Computed values

## tetragonal (P42/nmc) Hf0.5Zr0.5O2 with Ga on 18.8% of the cation sites and compensating vacancies on 4.69% of the O sites, stress-free, one quasi-random Hf13Zr13Ga6O61 cell
r2SCAN+rVV10 results
remark: not checked against measurements; the tetragonal cell is distorted, and is tetragonal only on average
B$_H$: 184 GPa
shear modulus (Voigt–Reuss–Hill average): 73 GPa

## one Ta atom on free-standing monolayer h-BN with a six-atom hole (one ring), where it lands, in a periodic sheet of 66 atoms
r2SCAN+rVV10 results
HOMO energy referenced to vacuum at the atom-bearing face: -4.67 eV
lowest unoccupied eigenvalue aligned to the electrostatic vacuum potential on the atom's side: -3.25 eV

## PdAsS (P2$_1$3), geometry optimized at the r²SCAN level
LAK + Boltzmann transport with a constant relaxation time results
remark: the same calculation in r2SCAN missed its lab check on Hall coefficients for a constant mean free path; the mean Hall coefficient's sign depends on the scattering that is assumed
ordinary R$_H$ (295 K, B → 0): -4.76 ×10⁻¹⁰ m³/C

## •Si≡(Ge,O,Si) dangling bond near the interface of the HfO$_2$/SiO$_2$/Si$_{0.5}$Ge$_{0.5}$(001) stack with the Si$_{0.5}$Ge$_{0.5}$ strained to Si, 0.7 Å into the Si0.5Ge0.5 from interface 1, the upper (001) face of Si0.5Ge0.5 against SiO2, total charge 0, reaction: Si• + HF → Si-F + H
HISS results
remark: one path at one site in one model; the released atom ends up bonded, not free; an end point may not be fully relaxed; not checked against measurements
energy of the initial state with respect to the neutral dangling bond plus free HF: -0.05 eV
saddle-point energy relative to the neutral dangling bond and HF at infinite separation: 1.17 eV
energy of the final state with respect to the neutral dangling bond plus free HF: -0.73 eV
reaction energy at infinite separation of reactants and products: -0.16 eV

## a-In–Ga–Zn–O with cation ratio In:Ga:Zn = 2:1:3, Zn atom (bonded to 4 O; 3.89 Å from the defect) at interstitial H (charge +1; as a hydroxyl; nearest metals In at 2.3 Å, Zn at 2.5 Å, In at 2.6 Å, Zn at 3.0 Å and In at 3.1 Å)
LAK on r2SCAN geometries results
remark: such values missed their lab check; a learned potential made the glass
zinc-67 quadrupolar coupling C_Q: -24.1 MHz

## CH$_3$OH/Mo(321) adsorption system
detailed balance with unit sticking on r2SCAN+rVV10//rev-vdW-DF2 results
remark: the same calculation in rev-vdW-DF2 missed its lab check on binding energies
log10 of the desorption rate constant in s⁻¹ at 200 °C: 4.1
log10 of the desorption rate constant in s⁻¹ at 300 °C: 6.2
log10 of the desorption rate constant in s⁻¹ at 400 °C: 7.6

## methylated amorphous SiO$_2$ with 2.8 Si-CH$_3$/nm² and 1.4 OH/nm² (model of SiOCH), reaction O-H* + Ru(dmbd)(CO)3 → O-Ru(CO)3(dmbd·H)* (Ru(dmbd)(CO)3 = tricarbonyl(2,3-dimethylbutadiene)ruthenium) at a full inhibitor layer of (dimethylamino)trimethylsilane (bound by SiMe3(NMe2) + H* → SiC3H9* + C2H7N; 0.7 per nm²), supercell area of 1.45 nm²
ωB97M-V//r2SCAN+rVV10 results
remark: not checked against measurements; one patch of a glass that a learned potential made; the slab may have a lower form
reaction energy from the separated reactants to the adsorbed products: 0.08 eV

## one Cu ad-atom on Cu(111) covered by 1.0 ML of pseudomorphic Pd
r2SCAN+rVV10 results
remark: the added element's arrangement is assumed
closest Pd separation at the diffusion saddle point (lowest-barrier hop): 2.40 Å
height h at the TS of the most favorable hop, above the top atom of the clean surface: 2.12 Å
Bader charge at the saddle point of the lowest-barrier hop: 0.21 e
magnitude of the Hirshfeld atomic spin population N↑ − N↓ of the adatom at the easiest hop's saddle point: 0.00 Bohr magnetons